[HSE06 hybrid DFT] HfTi3O8 (Cmmm): computed E_gap = 3.5 eV
[HSE06 hybrid DFT] ZrNBr, free-standing 2D crystal, in-plane ε_xx = ε_yy = -1%: computed E_gap = 2.7 eV
[r2SCAN+D3(BJ)-ATM] Ga2S2Se (P-3m1, #164), lattice fixed to that of Al2S2Se: computed E_gap = 0.0 eV
[HSE06@PBE] Cd2Zn6S6TeSe (Pm, #6), (100)-plane biaxial strain: +3%, cell clamped out of plane: computed E_gap = 1.4 eV
[DFT (PBEsol)] WMo3O8 (Cmmm, #65), lattice fixed to that of WRu3O8: computed E_gap = 0.0 eV
[DFT (PBE)] La5YO9 (Cm, #8): computed E_gap = 3.9 eV
[HSE06@PBE] Zn2SiO4-II, uniaxial strain ε = +3.6% along [001]: computed E_gap = 4.7 eV [experimental value: unstrained Zn2SiO4 (willemite, R-3): band gap 5.4 eV]
[GW (G0W0 from LDA)] MgO (Fm-3m), -0.8% biaxial strain in the (001) plane: computed E_gap = 7.3 eV [experimental value: unstrained MgO (rock-salt, Fm-3m): band gap 8.0 eV (approximate value)]
[DFT (PBEsol)] WTi3N4 (P-3m1, #164): computed E_gap = 0.0 eV
[rSCAN] AgNaF2 (R-3m, #166): computed E_gap = 1.9 eV
[LAK] Cd5Zn3Te8 (Cm): computed E_gap = 1.3 eV
[DFT (PBEsol)] MgCd2Hg3Se6 (P3m1, #156), +3% axial strain along [1-100] at fixed cross-section: computed E_gap = 0.0 eV
[LDA (VWN)] PdNiGe2 (Pmn2_1, #31): computed E_gap = 0.0 eV
[WC] ZrTaC (P3m1, #156): computed E_gap = 0.0 eV
[rev-vdW-DF2] TaNb4N5 (Cm, #8), (001) biaxial strain, ε = +3%: computed E_gap = 0.0 eV
[DFT-LDA] YSc2Al2N5 (R3m, #160), (0001) biaxial strain, ε = -3%: computed E_gap = 0.0 eV